First-principles data

formula	symmetry	system	functional	work function [eV]
IrIn<sub>3</sub>	Pnma	(110) surface, 8.3-Å-thick slab	vdW-DF-C09	4.09
ordered W<sub>0.5</sub>Mo<sub>0.5</sub>	Fd-3m	(111) surface, 3.6-Å-thick slab	PBEsol	4.27
WCo<sub>2</sub>Ni	I-4m2	(100) surface, 3.5-Å-thick slab	r2SCAN	4.60
CaPd2Sn	-	(001) film, about 11 Å thick (on the ordered crystal's own axes), with Sr for the outermost Ca	HSE06	2.39
WP<sub>4</sub>	C2/c	(001) surface, 10.9-Å-thick slab	rMS-RPBEl	4.86
TaW2MoN4	P-6m2	(11-20) surface, 7.1 Å film	HSE06	4.27
VSn	P6/mmm	(10-10) surface, 12.5 Å film	HISS	4.08
Nb<sub>2</sub>W<sub>5</sub>	R-3m	(0001) surface, 12.9-Å-thick slab	MGGAC	4.30
LaAg<sub>2</sub>Zn	R-3m	(11-20) surface, 9.1-Å-thick slab	HSE06	3.57
V<sub>6</sub>W<sub>5</sub>Mo	Immm	(001) surface, 19.3-Å-thick slab	BEEF-vdW	4.95
Fe<sub>7</sub>Ni<sub>2</sub>	-	(0001) slab, ~7 Å thick ({111} of the parent cubic lattice), outermost Fe replaced by Mn	optPBE-vdW	3.84
MgSc<sub>3</sub>Fe<sub>2</sub>	P4/mmm	(110) surface, 11.0-Å-thick slab	PBEsol	3.70
Sc<sub>3</sub>Ni<sub>2</sub>Ga	P4/mmm	(110) surface, 11.2-Å-thick slab	HSE06	3.59
V3W3Mo2	Immm	(100) surface, 7.7 Å film	HSE06	3.92
Y5AuTe4	-	(001)-oriented slab, thickness ≈ 9 Å, indices referred to the ordered cell	r2SCAN	3.11
NbCoP	P-62m	(10-10) surface, 20.8-Å-thick slab	r2SCAN	3.79